Calculated properties

We ran B3LYP-D4/C-PCM on the first transition state in the aqueous cleavage of the Al-N bond of Al(OH)2(H2O)-NHAl(OH)2(H2O) (a cluster model of AlN) by HF2⁻ with NH4⁺ (3 further explicit waters, etchant at 1 mol/L, its parts already together, a path on which the metal first binds the new group; at this point: Al-F forms) and found that its Al-N distance (bond to the leaving group) is 1.909 Å, its magnitude of the imaginary frequency is 97 cm-1, its Al-F distance (forming bond) is 2.579 Å and its angle between the forming bond and the bond to the leaving group is 78 degrees.